Computed values

bare Ru(0001) versus amorphous HfO2 with 6.7 OH per nm², initial uptake of tetrakis(dimethylamido)hafnium after the inhibitor methoxytrimethylsilane (100 Pa; a layer with a one-molecule gap in each cell wherever it stays), precursor at 10 Pa
functional: transition-state theory on optB88-vdW//r2SCAN+rVV10 (no better than guessing on published processes)
remark: r2SCAN+rVV10 missed its lab check on sticking probabilities; first steps on ideal surfaces, not a film's selectivity; one patch of a glass that a learned potential made; this approach missed its lab check on selectivity; uptake on HfO2 is rough; uptake on Ru(0001) is rough
log10 of the uptake rate on Ru(0001) over that on HfO2 (150 °C): -1.1
log10 of the uptake rate on Ru(0001) over that on HfO2 (250 °C): -2.8